Calculated properties

compound, space group, theory, bulk elastic modulus [GPa], measured
intermetallic Sc4Co3Cd3, P4/mmm, r2SCAN, 83, -
intermetallic LiTb2Ni2, P4/mbm, r2SCAN, 65, -
Rh5IrAs3 (rhodium iridium arsenide), Amm2, r2SCAN, 194, -
Ag2Ga2Te3Se, C2, r2SCAN+rVV10, 51, -
Cd2F4Pb2S3Sr, C2, r2SCAN, 44, -
Ag2CuAsO4, P1, r2SCAN, 77, -
GeO3Tl2, Cc, r2SCAN, 20, -
Sc4Se4Te, I4/m, r2SCAN, 67, -
Mg5InAl9Te20 (magnesium indium aluminum telluride), I-4, r2SCAN+rVV10, 31, -
barium monotelluride (BaTe), P63/mmc, r2SCAN+rVV10, 32, BaTe (6-coordinated): bulk modulus = 29.4 GPa
Y2AlVO6, P21/c, r2SCAN, 204, -
Ba8SnO6 (barium tin oxide), I4/mmm, r2SCAN, 51, -
intermetallic MgRu8Ga23, Cm, r2SCAN, 119, -
GeNi2Si, Pmn21, LDA, 181, -
Sb2P2TeO8(PO4)2(P2O7), R-3, r2SCAN+rVV10, 52, -
intermetallic TiNb3Al8, I4/mmm, r2SCAN, 133, -
FeAl7Ta16O48, Cmmm, r2SCAN, 250, -
GeHf2PtScSi, Cmcm, r2SCAN, 142, -
intermetallic ScNi3Al2, P-3m1, r2SCAN, 150, -
intermetallic Pt4CuAl, P21/m, r2SCAN, 233, -
Ca4GeO8Si, P21/m, r2SCAN+rVV10, 99, -
KO16Sc3Ta2W2, P2/c, r2SCAN, 121, -
Zr3TaN4, Pm-3m, r2SCAN, 283, -
Nb4W9Se26 (niobium tungsten selenide), P-62c, r2SCAN+rVV10, 48, -